First-principles data

When W2GeSi3 (space group P4/nmm) is calculated with DFT-r2SCAN, the formation energy is -0.18 eV/atom.
We ran DFT-PBEsol on the calcium lithium arsenide CaLiAs (space group I4/mmm) and found that its formation energy is -0.91 eV/atom.